crystal  space group  case  functional  remark  work function [eV]
NiNb2S4Se2  -  two-dimensional crystal  HSE06  -  5.5
tetragonal Y5GeTe4  I4/m  (001) surface, 9.0 Å slab  HSE06  -  2.9
tetragonal Sc4O5  I4/m  (001) surface, 8.6 Å slab  LDA  -  1.5
Ti2ZnN  -  slab model of the (10-10) surface, ~13 Å thick  optPBE-vdW  -  4.1
Sc3PdGa2  -  (101) film, about 9 Å thick ({310} on the underlying cubic axes), with Pb for the outermost Ga  r2SCAN  -  3.6
ScAuIn  P-6m2  (11-20) surface, 7.0 Å film  r2SCAN  -  4.2
PtB  P-3m1  (10-10) surface, 15.9 Å film  HSE06  -  5.6
tetragonal SrCo2GeP  I4mm  (100) surface, 5.7 Å slab  PBEsol  -  3.7
GeTe  -  Br substituting for Te (2-fold site) in a sheet, 1 in 16  LDA  -  4.3
monoclinic Fe2Pd8Al  C2/m  (100) surface, 6.6 Å slab  HSE06  -  4.3
cubic K2VBr6  Fm-3m  (111) surface, 5.9 Å slab  r²SCAN+SOC  doubtful: the run may have ended in a false, metastable or unconverged electronic or spin state  6.0
rhombohedral Ag2Cu3  R-3m  (0001) surface, 10.7 Å slab  r2SCAN  -  4.4